Simulation summary

Ni(111): AlH(acac)* -> AlH* + acac* (acac: acetylacetonate) was studied in RPBE//rev-vdW-DF2 (remark: only an estimate, as no saddle converged; further bonds break past the saddle), where its activation barrier from the adsorbed reactant equals 3.20 eV.

Within RPBE//rev-vdW-DF2, SiHCH₃* → SiCH₃* + H* on the Si-terminated NbSi₂(10-12) surface is found to have an activation barrier from the adsorbed reactant of 0.03 eV.

Al–F bond cleavage (Al(N(CH₃)₂)2F* → Al(N(CH₃)₂)2* + F*) on the Al/Co termination of CoAl(110) was studied in RPBE//rev-vdW-DF2 (remark: the top lies below the separated reactants or products), where its activation barrier from the adsorbed reactant equals 0.84 eV and its energy of the transition state relative to the gas-phase reactant equals -0.23 eV.

the reaction CH3* → CH2* + H* on Hf/N-terminated HfN(100) was studied in optB88-vdW//rev-vdW-DF2 (remark: the same calculation in rev-vdW-DF2 missed its lab check; the program warned about an electronic state), where its activation barrier from the adsorbed reactant equals 1.49 eV.

Within rev-vdW-DF2, the surface reaction SiI₃OH_ads → SiI₃_ads + OH_ads on tetragonal MoSi₂(112), Si termination (remark: this method missed its lab check; only an estimate, as no saddle converged; further bonds break past the saddle) is found to have an activation barrier from the adsorbed reactant of 0.10 eV and an energy of the transition state relative to the gas-phase reactant of -0.74 eV.

RuH₂(PF₃)₄* dissociation into RuH₂(PF₃)₃* and PF₃* on Ru(0001) with 5.7 preadsorbed CO per nm² (supercell area of 1.59 nm²) was studied in optB88-vdW//rev-vdW-DF2 (remark: the same calculation in rev-vdW-DF2 missed its lab check on clean surfaces' barriers; it may split as it lands; further bonds break past the saddle), where its activation barrier from the adsorbed reactant equals 0.06 eV.

breakdown of CHNC already adsorbed on Co/Si-terminated CoSi(100) into CH* and CN* was studied in optB88-vdW//rev-vdW-DF2 (remark: the same calculation in rev-vdW-DF2 missed its lab check), where its activation barrier from the adsorbed reactant equals 0.90 eV.

Within rev-vdW-DF2, CH₂CHCHC* → CHCHCHC* + H* on the Al-terminated RuAl(100) surface (remark: this method missed its lab check) is found to have an activation barrier from the adsorbed reactant of 1.22 eV.

Within optB88-vdW//rev-vdW-DF2, the reaction TiCp(NH)* → Ti(NH)* + (Cp)* on N/Ti-terminated TiN(100) (remark: the same calculation in rev-vdW-DF2 missed its lab check) is found to have an activation barrier from the adsorbed reactant of 1.99 eV.

Within rev-vdW-DF2, the reaction MoCp2* → Mo(Cp)* + (Cp)* on Mo(321) (remark: this method missed its lab check; the barrier may be too low, as DFT didn't follow the whole path) is found to have an activation barrier from the adsorbed reactant of 0.27 eV.

Within rev-vdW-DF2, CH₃NCH(ads) → CH₃N(ads) + CH(ads) on Al₃Ta(110) with Al termination (remark: this method missed its lab check) is found to have an activation barrier from the adsorbed reactant of 0.98 eV.

the reaction SiBr4* → SiBr3* + Br* on Si-terminated TaSi2(10-12) was studied in optB88-vdW//rev-vdW-DF2 (remark: the same calculation in rev-vdW-DF2 missed its lab check), where its activation barrier from the adsorbed reactant equals 0.37 eV and its energy of the transition state relative to the gas-phase reactant equals -0.27 eV.

Al(CH₃CH(CH₂)CH₃)F* → Al(CH₃CH(CH₂)CH₃)* + F* on the Al/Ni-terminated NiAl(110) surface was studied in r2SCAN+rVV10//rev-vdW-DF2 (remark: the same calculation in rev-vdW-DF2 missed its lab check; the top lies below the separated reactants or products), where its activation barrier from the adsorbed reactant equals 0.80 eV.

the reaction Si(CH3)(OC(CH3)(CHC(CH3)(O)))* → acac* + SiCH3* on Cu(111) (acac: acetylacetonate) was studied in rev-vdW-DF2 (remark: this method missed its lab check), where its activation barrier from the adsorbed reactant equals 0.72 eV.

CH₃CCH* → CH₂CCH* + H* on the Si-terminated CoSi₂(111) surface was studied in optB88-vdW//rev-vdW-DF2 (remark: the same calculation in rev-vdW-DF2 missed its lab check), where its activation barrier from the adsorbed reactant equals 1.47 eV and its energy of the transition state relative to the gas-phase reactant equals -0.81 eV.

Within rev-vdW-DF2, the reaction Rh(C2H4)2* → Rh(C2H4)* + C2H4* on Al/Rh-terminated RhAl(110) (remark: this method missed its lab check) is found to have an activation barrier from the adsorbed reactant of 1.01 eV.